Within r²SCAN, the (111) surface of In (Im-3m) (4.3 Å film) (remark: doubtful) is found to have a density of states N(E) averaged over approximately E$_F$ ± 0.2 eV of 0.256 states/eV per atom.